Computed values

Bi$_{2}$CdO$_{6}$ (P321, no. 150) was studied in DFT (r2SCAN), where its m$_{n}$* parallel to the (001) plane equals 0.18 m₀ and its electron effective mass along [001] equals 0.16 m₀. Within r²SCAN+rVV10 shifted to the HSE06 gap, GeBi$_{2}$Po$_{4}$ (R$\bar{3}$m, no. 166) is found to have a static refractive index n(0) of 7.68, an ion-clamped dielectric constant of 59.0, an index of refraction at 589 nm of 2.60, a zero-frequency electronic birefringence Δn(0) of 0.225, a birefringence at 589 nm of 0.554 and a threshold energy for direct absorption of 1 per micrometer of 0.58 eV. Within r²SCAN+rVV10, Li2PtI6 (R-3) is found to have a hole effective mass in the ab plane of 3.0 m₀ and a m*$_{h}$,∥c of 0.72 m₀. Ba$_{7}$Ti$_{2}$Nb$_{4}$O$_{21}$ (R$\bar{3}$m, no. 166) was studied in DFT (r2SCAN), where its formation energy equals -3.27 eV atom⁻¹. Ti$_{9}$In$_{3}$C$_{2}$ (P$\bar{3}$m1, no. 164) was studied in DFT (r2SCAN), where its magnetic moment on the carbon atom equals -0.06 μB. Within DFT (r2SCAN), YRh$_{3}$C (Pm$\bar{3}$m, no. 221) is found to have an orbital-resolved DOS at E$_{F}$ for Y 4d (eV⁻¹ per Y atom) of 0.014, an orbital-resolved DOS at E$_{F}$ for Rh 4d (eV⁻¹ per Rh atom) of 0.11 and an orbital-resolved DOS at E$_{F}$ for C 2p (eV⁻¹ per C atom) of 0.048. Within DFT (r2SCAN), Mg$_{3}$Au$_{2}$In (Pmc2$_{1}$, no. 26) is found to have a nearest-neighbour Mg–Au distance of 2.71 Å and a nearest-neighbour Au–In distance of 2.90 Å. Sc$_{3}$Ru$_{2}$Zn (P$\bar{3}$m1, no. 164) was studied in DFT (r2SCAN), where its ε$_{1}$ at 633 nm equals 0.18 and its ε$_{2}$ at 633 nm equals 15. Ni$_{7}$Pd$_{3}$ (C2/m, no. 12) was studied in DFT (r2SCAN), where its product of resistivity and electron mean free path along the least favourable axis equals 8.28 ×10⁻¹⁶ Ω m² and its current spin polarisation P equals 43 %. Within r²SCAN+rVV10, MgTlP (R$\bar{3}$m, no. 166) is found to have an average volume per atom of 25.0 Å3/atom. lanthanum oxysulfate (I$\bar{4}$2m, no. 121) was studied in DFT (r2SCAN), where its S quadrupolar coupling constant C$_{Q}$ (absolute value) equals 0.467 MHz and its highest S NQR frequency equals 0.233 MHz. Within DFT (r2SCAN), Ca$_{3}$Rh$_{8}$B$_{6}$ (Fmmm, no. 69) is found to have a L* value of 74, an a* of 0.00, a b* of 2 and a C*$_{ab}$ of 2. Within DFT (r2SCAN), AgC$_{3}$O$_{5}$N$_{5}$ (P2$_{1}$/c, no. 14) is found to have a number of electrons in occupied 2p states per N atom of 2.5 and a band center ε_2p − E$_{VBM}$ of occupied N states of -5.77 eV. CaLaAsTe (R3m, no. 160) was studied in r²SCAN+rVV10, where its K/G equals 1.60, its longitudinal elastic wave velocity (v$_{l}$) equals 4.34 km s⁻¹, its transverse sound velocity equals 2.53 km s⁻¹, its average speed of sound equals 2.81 km s⁻¹, its Debye temperature θ$_{D}$ equals 267 K and its minimum lattice contribution to the thermal conductivity equals 0.53 W m⁻¹ K⁻¹. Within r²SCAN+rVV10, C$_{8}$H$_{9}$NO$_{4}$S (P$\bar{1}$, no. 2) is found to have a splitting of the top two valence bands of 0.14 eV. Within DFT (r2SCAN), ScFeRh4Al2 (P4/mmm) is found to have a g(E$_{F}$) of 0.19 per eV per atom. Within DFT (r2SCAN), Co$_{7}$Ir (Fm$\bar{3}$m, no. 225) is found to have a reflectivity for light of wavelength 450 nm of 59 %, a reflectivity for light of wavelength 550 nm of 66 %, a reflectivity for light of wavelength 633 nm of 64 % and a reflectivity for light of wavelength 650 nm of 65 %. Ba$_{3}$Ag$_{2}$P$_{4}$ (C2/m, no. 12) was studied in r²SCAN+rVV10, where its average volume per atom equals 24.9 Å3/atom. RaLaCuO$_{2}$(BO$_{3}$) (P4bm, no. 100) was studied in r²SCAN+U, where its Neel temperature equals 160 K, its mean-field estimate of the ordering temperature equals 572 K, its paramagnetic Curie temperature θ$_{p}$ equals -787 K, its magnon energy bandwidth equals 502 meV and its speed of the fastest magnons equals 130 km s⁻¹. Within DFT (r2SCAN), YScO2Te (P21/m) is found to have a pressure coefficient of the band gap dE_g/dP of 9.6 meV/GPa, a theoretical derivative of the band gap with respect to ln V of -0.86 eV, a theoretical derivative of the smallest direct gap with respect to ln V of -4.88 eV and a bulk modulus of 88.9 GPa. Li$_{2}$CaZrF$_{8}$ (I$\bar{4}$, no. 82) was studied in DFT (r2SCAN), where its m$_{n}$* parallel to the (001) plane equals 49 m₀. Ba$_{2}$Au$_{3}$ZnIn$_{4}$ (P$\bar{4}$m2, no. 115) was studied in DFT (r2SCAN), where its ε″ (interband, 3 eV) equals 8.0 and its ε″ (interband, 5 eV) equals 5.8. Cu$_{4}$Au$_{3}$ (I4/mmm, no. 139) was studied in DFT (r2SCAN), where its average interband dielectric loss factor ε″ over the 800–2500 nm band equals 18. Within DFT (r2SCAN), CaAl$_{2}$GeO$_{6}$ (C2/c, no. 15) is found to have a ⟨q$_{Bader}$⟩(Ca) of 1.64 e, a ⟨q$_{Bader}$⟩(Al) of 2.58 e, a ⟨q$_{Bader}$⟩(Ge) of 2.47 e and a ⟨q$_{Bader}$⟩(O) of -1.55 e.